Crystal, Symmetry, Case, Method, Remark, Result
melt-quenched amorphous InGaZnO4 (quench rate 270 K/ps), -, "O atom (bonded to 1 In and 2 Ga; 2.58 Å from the defect) at an O vacancy (charge 0; the missing O was bonded to 1 In, 2 Ga and 1 Zn; nearest metals Ga at 1.5 Å, Zn at 1.7 Å, Ga at 2.4 Å, In at 2.5 Å and In at 3.5 Å)", LAK on r²SCAN geometries, such values missed their lab check; a learned potential made the glass, quadrupole coupling C_Q of ¹⁷O 4.98 MHz
TiSi2, Cmcm, Si vacancy, DFT-r2SCAN, not checked against measurements, migration volume (along b) 3.3 Å³; Vineyard attempt frequency (along b) 15 THz; magnitude of the saddle's imaginary frequency (along b) 5.3 THz
CHNCH/Ir(111), -, -, rev-vdW-DF2, -, shortest bond from adsorbate C to surface Ir 2.00 Å; C-H bond length within the adsorbate 1.10 Å; longest C-N bond length within the adsorbate 1.38 Å
antiparallel HfS2 bilayer at the midpoint of the sliding path from AbC AcB to AbC BaC, -, "1 GPa pressure applied perpendicular to the layers, first letter is the lowest site, anion sites in capitals", rev-vdW-DF2, not checked against measurements; sensitive to the choice of valence shells, energy (enthalpy) relative to AbC AcB stacking 17.25 meV per unit cell; interlayer spacing between the facing atomic planes 2.971 Å
hexagonal BN, -, "H_i-H_i complex, at the measured lattice, charge +1, spin 1/2, about Cs symmetry, nucleus: N with 3 B at 1.46 Å, 1.86 Å from the atom with the most spin", r²SCAN on HSE06 geometries, this charge is never the stable one; in a test radical the isotropic part was over 25% off the all-electron value, isotropic ¹⁴N hyperfine coupling a 22.0 MHz; axial ¹⁴N hyperfine coupling b (A∥ = a + 2b) 8.74 MHz
CO overlayer on Rh(211), -, lateral cell area: 1.07 nm², rev-vdW-DF2, -, mean adsorption energy per adsorbate (negative if bound) (14.1 per nm²) -1.64 eV; mean adsorption energy per adsorbate (negative if bound) (15.0 per nm²) -1.51 eV
Al2 Cu1, I4/mcm, "unsupported (110) film with a thickness of 0.99 nm, made, 9 atomic layers, symmetric Al termination, as-cut d_12 = 1.35 Å to the subsurface Al layer, T = 300 K, I ∥ [1-1-1]", DFT-r2SCAN, not checked against measurements, ballistic conductance per width (Fermi level shifted by -0.2 eV) 12.5 G₀/nm; ballistic conductance per width (Fermi level shifted by -0.1 eV) 11.7 G₀/nm; ballistic conductance per width (Fermi level shifted by +0.1 eV) 12.3 G₀/nm; ballistic conductance per width (Fermi level shifted by +0.2 eV) 11.1 G₀/nm
bare W(110), -, "full inhibitor layer of butanal (bound by butanal → C4H7O* + ½ H2), 1.48 nm² cell, 4.0 molecules per nm²", optB88-vdW//r²SCAN+rVV10, r2SCAN+rVV10 missed its lab check on layers' densities and losses, mean reaction energy per molecule -1.86 eV; reaction energy of putting back the most weakly held molecule -1.69 eV
gaseous TaHF2, -, name: difluorohydridotantalum, binary-encounter-Bethe (BEB) theory on Hartree-Fock orbitals with an ωB97M-V threshold, not checked against measurements; Hartree-Fock's electronic state may differ from DFT's; a ground state's spin is unsure, total electron-impact ionization cross section at 70 eV 6.58 Å²; total electron-impact ionization cross section at 100 eV 6.67 Å²; total electron-impact ionization cross section at 200 eV 5.71 Å²; total electron-impact ionization cross section at 500 eV 3.60 Å²; total electron-impact ionization cross section at 1000 eV 2.25 Å²
monoclinic HfO2, -, "Cu_i, lowest formation energy configuration for each q", DFT-r2SCAN, not checked against measurements, "lowest principal value of the elastic dipole (positive if it expands the crystal) (charge +1, Fermi level at the valence band top) 3.8 eV; middle principal value of the elastic dipole (positive if it expands the crystal) (charge +1, Fermi level at the valence band top) 7.2 eV; highest principal value of the elastic dipole (positive if it expands the crystal) (charge +1, Fermi level at the valence band top) 13.4 eV"
atomistic model 2 of the all-amorphous SiO2-on-InGaZnO4 stack, -, mean line of the regular O atoms inside the amorphous SiO2 in a stack, r²SCAN ΔSCF on HSE06 geometries, one small model of the interface; includes this model's interface dipole, core-level O 1s binding-energy shift (relative to the mean line inside the amorphous InGaZnO4) 1.83 eV
amorphous Al2O3 with 7.2 F per nm², -, "MoO2Cl2 adsorbed on a full inhibitor layer of aniline (bound by aniline → aniline*; 0.9 per nm²), 1.11 nm² cell, gas at 10 Pa", transition-state theory on ωB97M-V//r²SCAN+rVV10, not checked against measurements; one patch of a glass that a learned potential made; the slab has a lower form; with estimated vibrations, "log10 of the equilibrium fractional coverage by the intact molecule, ignoring reactions (400 °C) -6.5"
aqueous cleavage of the Si-H bond of Si-H on the dimer of a nine-atom cage cut from Si(100) and capped with H (a cluster model of silicon) by OH⁻, -, "3 additional explicit H₂O, etchant at 1 mol L⁻¹, associative reaction path", ωB97M-V/C-PCM//B3LYP-D4, this method missed its lab check; the change with temperature is unreliable, "log10 of the Eyring rate per bond in s⁻¹ (80 °C, 1 mol/L of etchant) 1.2"
anatase-type TiO2, -, "(100) film at +1% biaxial strain, space group Imma, the ideal anatase cell's axes, single domain at 0 K and fixed strain", r²SCAN+rVV10 with PBEsol's Born charges and ε∞, this method missed its lab check, mean static permittivity 50.6; static permittivity normal to the film 52.8; static permittivity along a 52.8; static permittivity along b 70.5; static permittivity along c 28.4
non-crystalline In-Zn oxide of metal composition In:Zn = 1:2, -, "In atom (bonded to 6 O; to 5 O without the defect; 2.77 Å from the defect) at interstitial H (charge -1; as a hydroxyl; nearest metals In at 2.6 Å, Zn at 2.7 Å, In at 2.8 Å, Zn at 2.8 Å and Zn at 2.9 Å)", DFT-r2SCAN, "not checked against measurements; a learned potential made the glass; metals trap two of the electrons, and in HSE06 such forms are almost never as stable as charge +1; includes a lasting rearrangement of the glass; without the cell's charged background, about 0.2 eV higher per unit of positive charge; with the core hole its sign may differ", initial-state In 1s binding-energy shift (relative to its element's mean in the defect-free film) 0.30 eV; initial-state In 1s binding-energy shift (relative to the same atom without the defect) 0.16 eV
the gas-phase dissociation TaCl4(dmp) → TaCl4 + dmp, -, dmp: 3-dimethylaminopropyl, PBE0-D3(BJ)//ωB97X-D3(BJ), not checked against measurements, bond dissociation energy at 0 K 3.12 eV